formula & symmetry & system & method & remark & result \\
\hline
rhombohedral InSe & - & vacant In site (VIn), 3a site at (0, 0, 0) & r2SCAN+rVV10 with HSE06 band edges & further charges may be stable & (0/1-) acceptor level above the valence band 0.04 eV; (0/1-) acceptor level below the conduction band 1.11 eV \\
Cu2BaO2 & I41/amd & native O interstitial (O_i) & r2SCAN with HSE06 band edges & further charges may be stable & (1-/2-) double acceptor level above the valence band 2.26 eV; (1-/2-) double acceptor level below the conduction band 0.32 eV \\